Simulation summary

Within r2SCAN with half a core hole, an O atom (neighbours Ga at 1.91 Å (which has 5 O), Ga at 1.92 Å (5 O), Zn at 2.02 Å (5 O); 2.94 Å from the defect) at an O vacancy (charge 0; the missing O was bonded to 2 Ga and 2 Zn; nearest metals Ga at 1.5 Å, Ga at 1.7 Å, Zn at 2.5 Å, Zn at 2.6 Å and Ga at 3.3 Å) in Ga-Zn-O in the amorphous phase (Ga:Zn at. ratio 5:1) (1 eV broadening, energy scale calibrated to ZnO's measured peak) (remark: such values missed their lab check; a learned potential made the glass) is found to have an O K-edge absorption onset at a cross section of 0.25 Mb of 531.68 eV, a normalized first moment of the O K-edge XAS spectrum over 528–548 eV of 539.21 eV, a 1st peak energy in O K-XANES (of 3 peaks) of 535.2 eV, an O K-edge XAS peak position (peak 2 of 3) of 539.4 eV and an O K-edge absorption peak energy (3rd of 3 peaks) of 542.0 eV.
the product complex (PC) for Rh(NH2)2F4 + NH3 → Rh(NH2)3F3 + HF (protolysis, gas phase) (quartet) was studied in PW6B95-D3(BJ)//ωB97X-D3(BJ) (remark: not checked against measurements), where its enthalpy relative to the separated reactants at 298 K equals -90.7 kJ mol⁻¹.